{"formula": "cubic zinc telluride", "case": "Te-site O, neutral, O relaxed off-center, defect concentration 1 × 10²⁰ cm⁻³", "xc": "HSE06 (partly with r²SCAN force constants) + T-matrix and Boltzmann transport", "remark": "the same calculation in r2SCAN missed its lab check", "mean rate of pure mass-difference scattering of phonons by defects at 0.5 THz [ns⁻¹]": 0.065, "mean rate of pure mass-difference scattering of phonons by defects at 1 THz [ns⁻¹]": 1.1, "mean rate of pure mass-difference scattering of phonons by defects at 1.5 THz [ns⁻¹]": 8.2, "mean rate of pure mass-difference scattering of phonons by defects at 2 THz [ns⁻¹]": 31}
{"formula": "amorphous Ta2O5 surface at a coverage of 4.7 OH per nm²", "case": "O atom (in C2H3O2; bonded to C, and to Ta of the surface) of reacted acetic acid (split into C2H3O2 (on Ta) and H (on O)), coverage 0.79 × 10¹⁴ cm⁻²", "xc": "PBEsol ΔSCF on r²SCAN+rVV10 geometries", "remark": "not checked against measurements; one small patch, and a learned potential made the glass; the surface is metastable, as it has a lower form; other products may be lower", "O 1s XPS chemical shift referenced to the O atom bonded to C in the free AcOH molecule [eV]": -1.80}